Crystal, System, Functional, Remark, Result
substitutional Cl on Si sites at the (101) twin boundary of C54-TiSi2, "boundary solute density of one atom per 0.80 nm², a, b and c assigned from shortest to longest axis", DFT (r2SCAN), not checked against measurements; the host has moments that may be an artifact, Rice-Wang change in the work of separation per solute atom (negative if embrittling) (solute left where the cleavage finds it) -3.39 eV; change in the work of separation per area (solute left where the cleavage finds it) -0.68 J/m²; free-surface segregation energy from a substitutional site in bulk TiSi2 (negative if bound) (solute left where the cleavage finds it) -3.34 eV
interstitial B at the Σ5 (310)[001] symmetric tilt grain boundary in fluorite CoSi2, one solute per 0.89 nm² of boundary area, DFT (PBEsol), not checked against measurements; the fracture surfaces are metastable, Rice-Wang change in the work of separation per solute atom (negative if embrittling) (solute at its most stable site on either fracture surface) -0.04 eV
Cl substituting for Si at the metastable form of the coincidence interface of C54 TiSi2(001) with N-terminated wurtzite AlN(000-1), "1 solute per 0.79 nm², 4:9 surface-cell coincidence, twist 0.1°, AlN strain 2.5% and 1.9%, axes set so that a < b < c", DFT (r2SCAN), "this method missed its lab check; an idealized interface, with no sites tried inside the AlN; the clean interface may be only metastable; the conductor would break within itself first; includes a transfer of charge that parted faces wouldn't have", Rice-Wang change in the work of separation per solute atom (negative if embrittling) (solute on the AlN fracture surface) 0.35 eV; change in the work of separation per area (solute on the AlN fracture surface) 0.07 J/m²
Sn at the (11-21)[1-100] symmetric tilt grain boundary in hcp Ru, one solute atom per 0.84 nm², DFT (PBEsol), only its sign in r2SCAN was checked against measurements, Rice-Wang change in the work of separation per solute atom (negative if embrittling) (solute left where the cleavage finds it) -2.68 eV
Ta at the coincidence interface of Ru(0001) with Al-terminated α-Al2O3(0001), "1 solute per 0.76 nm², 3:1 surface unit cell match, twist angle 30°, Al2O3 strain -1.6% and -1.6%", DFT (r2SCAN), "this method missed its lab check; an idealized interface, with no sites tried inside the Al2O3; the cell's two interfaces act on each other across the thin layer; a lower structure may exist; a lower, rearranged form isn't counted", Rice-Wang change in the work of separation per solute atom (negative if embrittling) (solute on the Ru fracture surface) 0.05 eV; change in the work of separation per area (solute on the Ru fracture surface) 0.01 J/m²
P segregated at the Σ5 (210)[001] symmetric tilt grain boundary in fcc Ir, one solute per 0.83 nm² of boundary area, RPBE, only its sign in r2SCAN was checked against measurements; the fracture surfaces are metastable, Rice-Wang change in the work of separation per solute atom (negative if embrittling) (solute at its most stable site on either fracture surface) -1.84 eV
interstitial F atom at the Σ9 (221)[1-10] symmetric tilt boundary of CsCl-structured NiAl, one solute per 0.74 nm² of boundary area, DFT (PBEsol), not checked against measurements; the cut leaves faces that lie above the crystal's plain ones, Rice-Wang change in the work of separation per solute atom (negative if embrittling) (solute at its most stable site on either fracture surface) -2.31 eV
bcc W Σ3 (112)[1-10] symmetric tilt grain boundary containing B solute, one solute per 0.74 nm² of boundary area, DFT (PBEsol), only its sign in r2SCAN was checked against measurements, Rice-Wang change in the work of separation per solute atom (negative if embrittling) (solute at its most stable site on either fracture surface) -1.02 eV
C11b WSi2 with P substituted on Si sites at the (103)[010] symmetric tilt grain boundary, one solute per 1.00 nm² of boundary area, DFT (PBEsol), not checked against measurements, Rice-Wang change in the work of separation per solute atom (negative if embrittling) (solute at its most stable site on either fracture surface) -0.82 eV
Ru-segregated Cu(111)/Ti(0001) coincidence interface, "Γ = 1/0.66 atoms/nm², 4:3 interface supercell, twisted by 30°, Ti lattice strained -0.6% and -0.6%", DFT (PBEsol), "the same calculation in r2SCAN missed its lab check; an idealized interface, with no sites tried inside the Ti; the conductor would break within itself first", Rice-Wang change in the work of separation per solute atom (negative if embrittling) (solute on the Cu fracture surface) 1.28 eV
Cu at the Σ11 (113)[1-10] symmetric tilt grain boundary of fcc Rh, one solute per 0.84 nm² of boundary area, DFT (r2SCAN), only its sign was checked against measurements, Rice-Wang change in the work of separation per solute atom (negative if embrittling) (solute at its most stable site on either fracture surface) -0.42 eV; change in the work of separation per area (solute at its most stable site on either fracture surface) -0.08 J/m²
Al impurity at the coincidence-matched Rh(111)/Ta(110) (bcc) heterointerface, "Γ = 1/0.75 atoms/nm², 6:5 interface supercell, twisted by 19.5°, Ta lattice strained -0.4% and -2.4%", RPBE, "the same calculation in r2SCAN missed its lab check; an idealized interface, with no sites tried inside the Ta; the conductor would break within itself first", Rice-Wang change in the work of separation per solute atom (negative if embrittling) (solute on the Rh fracture surface) -0.16 eV
interstitial O at the coincidence interface of IrAl(110) with Ta-terminated WC-type TaN(0001), "one solute atom per 1.14 nm², matched at 9:16 surface cells, rotated by 5.9°, TaN strained by -0.4% and -4.2%", DFT (r2SCAN), "this method missed its lab check; an idealized interface, with no sites tried inside the TaN; the host has moments that may be an artifact; the conductor would break within itself first", Rice-Wang change in the work of separation per solute atom (negative if embrittling) (solute on the IrAl fracture surface) -0.25 eV; change in the work of separation per area (solute on the IrAl fracture surface) -0.04 J/m²
boron at the coherent heterophase boundary joining the (111) plane of iridium to the (0001) plane of ruthenium, "Γ = 1/0.77 atoms/nm², 1:1 interface supercell, twisted by 0°, Ru lattice strained 0.5% and 0.5%", DFT (r2SCAN), "this method missed its lab check; an idealized interface, with no sites tried inside the Ru; the conductor would break within itself first", Rice-Wang change in the work of separation per solute atom (negative if embrittling) (solute on the Ru fracture surface) -0.84 eV; change in the work of separation per area (solute on the Ru fracture surface) -0.18 J/m²
solute S atom at the [001] symmetric tilt CSL boundary Σ17(410) in fcc Cu, one solute per 0.79 nm² of boundary area, DFT (r2SCAN), only its sign was checked against measurements, Rice-Wang change in the work of separation per solute atom (negative if embrittling) (solute at its most stable site on either fracture surface) -1.77 eV; change in the work of separation per area (solute at its most stable site on either fracture surface) -0.36 J/m²
Ti substitution for Cu at the (112)[1-10] symmetric tilt GB in CuAl2 (θ phase), one solute per 0.83 nm² of boundary area, DFT (r2SCAN), not checked against measurements; the fracture surfaces are metastable, Rice-Wang change in the work of separation per solute atom (negative if embrittling) (solute at its most stable site on either fracture surface) 0.24 eV; change in the work of separation per area (solute at its most stable site on either fracture surface) 0.05 J/m²; free-surface segregation energy from a substitutional site in bulk CuAl2 (negative if bound) (solute at its most stable site on either fracture surface) -1.20 eV